First-principles data

Magnesium replacing hafnium paired with sulfur replacing oxygen in m-HfO₂ (charge-state-specific ground-state geometry) was studied in r2SCAN (remark: its two charges lie on unlike sites or axes; not checked against measurements), where its transition level above valence band (0/-2) equals 1.77 eV, its pressure coefficient of the transition level's height above the valence band (0/-2) equals -5 meV/GPa and its pressure coefficient of the transition level's depth below the conduction band (0/-2) equals 10 meV/GPa.
adjacent substitutional niobium (on the tungsten site) and carbon (on the sulfur site) in free-standing monolayer 2H-WS₂ was studied in HSE06 (remark: such values missed their lab check), where its transition level above valence band (+1/0) equals -0.08 eV, its transition level below conduction band (+1/0) equals 2.45 eV, its transition level relative to the vacuum level (+1/0) equals -6.20 eV, its transition level above valence band (0/-1) equals 0.82 eV, its transition level below conduction band (0/-1) equals 1.54 eV and its transition level relative to the vacuum level (0/-1) equals -5.29 eV.
Within DD-r2SCAN, a substitutional tin impurity paired with a substitutional zinc impurity in Si (charge-state-specific ground-state geometry) (remark: the spin is unsure) is found to have a transition level above valence band (0/-1) of 0.41 eV, a pressure coefficient of the transition level's height above the valence band (0/-1) of 2 meV/GPa and a pressure coefficient of the transition level's depth below the conduction band (0/-1) of -19 meV/GPa.
Oxygen replacing phosphorus in Al₃InP₄ (space group P4̄3m, cubic) (atomically ordered alloy) was studied in G0W0 from r2SCAN + r2SCAN relaxation energies (remark: the host's gap may be too narrow; not converged with the cell's size; not checked against measurements), where its transition level above valence band (+1/-1) equals 1.61 eV.
Within DD-r2SCAN, Ag on Ga's site in CuAu-I ordered InGaAs2 (space group P-4m2) (net spin 0 μB at charge 0 and 1 μB at charge -1) (remark: the spin is unsure) is found to have a transition level above valence band (0/-1) of 0.17 eV and a transition level below conduction band (0/-1) of 0.48 eV.
Within DD-r2SCAN, Na on Zn's site next to interstitial H in zinc-blende ZnS (space group F-43m) (in its lowest form at each charge) (remark: the pair may not be bound; not checked against measurements) is found to have a transition level above valence band (0/-2) of 3.02 eV, a pressure coefficient of the transition level's height above the valence band (0/-2) of 2 meV/GPa and a pressure coefficient of the transition level's depth below the conduction band (0/-2) of 59 meV/GPa.
Within rev-vdW-DF2, an adatom of Fe on free-standing monolayer 2H-MoSe2 (remark: such values missed their lab check) is found to have a transition level above valence band (+1/0) of 0.39 eV, a transition level below conduction band (+1/0) of 1.10 eV and a transition level relative to the vacuum level (+1/0) of -5.14 eV.
Within DD-r2SCAN, a tin-vacancy complex in C (space group Fd3̄m, cubic) (charge-state-specific ground-state geometry) is found to have a transition level above valence band (0/-1) of 2.43 eV, a pressure coefficient of the transition level's height above the valence band (0/-1) of 3 meV/GPa and a pressure coefficient of the transition level's depth below the conduction band (0/-1) of 3 meV/GPa.
Rhodium replacing yttrium in Al₃N₄Y (space group Cm, monoclinic) (atomically ordered alloy) was studied in G0W0 from r2SCAN + r2SCAN relaxation energies (remark: less sure for a partly filled d or f shell; the host's gap may be too narrow; not converged with the cell's size; not checked against measurements), where its transition level above valence band (+2/+1) equals 0.91 eV and its transition level above valence band (+1/0) equals 1.89 eV.
Within DD-r2SCAN, vanadium replacing silicon paired with a carbon interstitial in 4H-CSi (charge-state-specific ground-state geometry) (remark: not checked against measurements) is found to have a transition level above valence band (0/-1) of 2.20 eV, a pressure coefficient of the transition level's height above the valence band (0/-1) of 0 meV/GPa and a pressure coefficient of the transition level's depth below the conduction band (0/-1) of 3 meV/GPa.
Within HSE06, boron replacing oxygen in zircon-type O₄SiZr (remark: an unsure finite-size correction; the host's gap may be too narrow) is found to have a transition level above valence band (+5/+3) of 2.85 eV and a transition level below conduction band (+5/+3) of 3.61 eV.
Bismuth replacing boron in zincblende AsB (net magnetization 1 μB (q = +1), 0 μB (q = 0)) was studied in HSE06, where its transition level above valence band (+1/0) equals 1.08 eV and its transition level below conduction band (+1/0) equals 0.75 eV.
Within HSE06 on r2SCAN geometries, an added molybdenum atom in densified amorphous SiO₂ (mean over the most stable site of each cell) (remark: not checked against measurements; the glass is a bond-switching model) is found to have a transition level above valence band (+3/+2) of 2.02 eV, a transition level above valence band (+2/+1) of 3.59 eV and a transition level above valence band (+1/0) of 4.50 eV.
Silicon replacing oxygen in rhombohedral perovskite AlLaO₃ was studied in G0W0 from r2SCAN + r2SCAN relaxation energies (remark: r2SCAN misplaces the host's 4f levels; an unsure finite-size correction; the host's gap may be too narrow; not converged with the cell's size; not checked against measurements), where its transition level above valence band (+6/+4) equals 2.77 eV.
Within r2SCAN with HSE06 band edges, interstitial Ag in GaAl7N8 (space group Cm) (an ordered alloy) (remark: a lower state may be missing; less sure for a partly filled d or f shell; the host's gap may be too narrow) is found to have a transition level above valence band (+1/-1) of 4.41 eV and a transition level below conduction band (+1/-1) of 0.82 eV.
Within G0W0 from r2SCAN + r2SCAN+rVV10 relaxation energies, tin replacing selenium in Ge₄SSe₃ (space group P1̄, triclinic) (ordered-alloy cell, site 2i, Ge coordination number 3, mean interatomic distance to these Ge atoms 2.57 Å) (remark: a charge may not be stable; not converged with the cell's size; not checked against measurements) is found to have a transition level above valence band (+4/+2) of 0.25 eV.
Palladium replacing zirconium in HfO₄Zr (space group P1̄, triclinic) (atomically ordered alloy) was studied in G0W0 from r2SCAN + r2SCAN relaxation energies (remark: less sure for a partly filled d or f shell; the host's gap may be too narrow; not converged with the cell's size; not checked against measurements), where its transition level above valence band (-2/-3) equals 4.39 eV.
Within r2SCAN, magnesium replacing zirconium paired with niobium replacing zirconium in m-O₂Zr (charge-state-specific ground-state geometry) (remark: the pair may not be bound; not checked against measurements) is found to have a transition level above valence band (-2/-3) of 4.10 eV, a pressure coefficient of the transition level's height above the valence band (-2/-3) of 31 meV/GPa and a pressure coefficient of the transition level's depth below the conduction band (-2/-3) of -31 meV/GPa.
Within HSE06, tin replacing selenium in MgSe₈Zn₇ (space group F4̄3m, cubic) (ordered alloy, 16e site, CN = 4 (Zn), mean bond 2.47 Å) (remark: a charge may not be stable; the host's gap may be too narrow) is found to have a transition level above valence band (-1/-2) of 2.43 eV and a transition level below conduction band (-1/-2) of 0.06 eV.
Within r2SCAN+rVV10 with HSE06 band edges, the carbon interstitial in AlGaSb₂ (space group P4̄m2, tetragonal) (atomically ordered alloy) (remark: a lower state may be missing; spin-orbit coupling matters here, and is left out) is found to have a transition level above valence band (+1/0) of 0.19 eV and a transition level below conduction band (+1/0) of 0.90 eV.
Within G0W0 from r2SCAN + r2SCAN relaxation energies, erbium replacing silicon in alpha-N₄Si₃ (Wyckoff 6c, CN = 4 (N), d_avg = 1.74 Å) (remark: a charge may not be stable; the host's gap may be too narrow; the carriers may be the host's own; not converged with the cell's size; not checked against measurements; 4f levels left out) is found to have a transition level above valence band (0/-1) of 1.29 eV.
Within r2SCAN+rVV10, CO_S substitutional complex in monolayer 1T-HfS₂ without substrate (remark: the same atoms are lower as another defect; such values missed their lab check) is found to have a transition level above valence band (0/-1) of 1.21 eV, a transition level below conduction band (0/-1) of 0.42 eV, a transition level relative to the vacuum level (0/-1) of -5.50 eV, a transition level above valence band (+2/0) of 0.70 eV, a transition level below conduction band (+2/0) of 0.93 eV and a transition level relative to the vacuum level (+2/0) of -6.01 eV.
Within r2SCAN with HSE06 band edges, the nickel interstitial in MgO₂Zn (space group Pmc2₁, orthorhombic) (atomically ordered alloy) (remark: a lower state may be missing; less sure for a partly filled d or f shell; an unsure finite-size correction; the host's gap may be too narrow) is found to have a transition level above valence band (+2/+1) of 2.43 eV and a transition level below conduction band (+2/+1) of 1.44 eV.
Within DD-r2SCAN, the nickel interstitial in α-Al₂O₃ (net magnetization 0 μB (q = 0), 1 μB (q = -1)) (remark: one charge is never the lowest (negative U)) is found to have a transition level above valence band (0/-1) of 9.26 eV and a transition level below conduction band (0/-1) of 0.88 eV.